First-principles data

Calculations on ScGe2 (1 0 0) [Cmcm] (3.9 Å thick film) with HISS yield a work function φ of 4.16 eV. With optB88-vdW, we obtain for SrPtZn (11-20) [P-6m2] (8.6 Å thick film) a work function φ of 3.42 eV. Calculations on CaYRh2 (1 1 0) [P4/mmm] (9.5 Å thick film) with DFT (PBEsol) yield a work function φ of 3.38 eV. Calculations on Zr2Si (0 0 1) [I4/mmm] (7.6 Å thick film) with r2SCAN+SOC yield a work function φ of 3.18 eV. With DFT (r2SCAN), we obtain for Sc2ZrPd (1 1 0) [P4/mmm] (4.6 Å thick film) a work function φ of 3.32 eV. Calculations on a sheet of SnHgSe2 [R3m] (3 layers) with DFT (LDA) (remark: doubtful) yield a work function φ of 4.58 eV. Calculations on Hf2Ru (1 1 0) [P4/mmm] (4.5 Å thick film) with DFT (LDA) yield a work function φ of 3.76 eV. With DFT (PBEsol), we obtain for the (100) surface of Y4AsTe3 [I4/mmm] (6.0 Å film) a work function φ of 3.35 eV. Calculations on La3Cu (1 0 0) [Imm2] (5.4 Å thick film) with r2SCAN+SOC yield a work function φ of 3.00 eV. Calculations on Lu5Ir2 (1 1 0) [C2/c] (11.6 Å thick film) with DFT (PBEsol) yield a work function φ of 3.21 eV. With SCAN, we obtain for phosphorus substituting for selenium in a sheet of Sn3S4Se2 (25% P substitution) (remark: doubtful) a work function φ of 6.46 eV. Calculations on SrMg2InGe (1 0 0) [I4mm] (6.8 Å thick film) with DFT (LDA) yield a work function φ of 3.08 eV. With DFT (PBEsol), we obtain for Ta2RuNiSi2 (11-20) [R3m] (4.1 Å thick film) a work function φ of 4.21 eV. With hybrid DFT (HSE06), we obtain for GdPdSb (10-10) [P63mc] (15.8 Å thick film) a work function φ of 4.35 eV. With DFT (r2SCAN), we obtain for the (110) surface of Hf3TaFe4 [P4/mmm] (8.7 Å film) a work function φ of 4.47 eV. Calculations on AuO (1 1 0) [P21/c] (10.9 Å thick film) with WC yield a work function φ of 6.21 eV.